An O atom (bonded to 1 In and 2 Zn; 3.88 Å from the defect) at an O vacancy holding one H (charge +1; as H on metal; the missing O was bonded to 2 In and 2 Zn; nearest metals In at 2.2 Å, Zn at 2.3 Å, Zn at 3.2 Å, In at 3.3 Å and Ga at 3.5 Å) in amorphous InGaZnO4 of low density (5.24 g/cm³) was studied in DFT (r2SCAN) (remark: such values missed their lab check; a learned potential made the glass; includes a lasting rearrangement of the glass), where its ¹⁷O C_Q equals 4.27 MHz and its η_Q equals 0.06.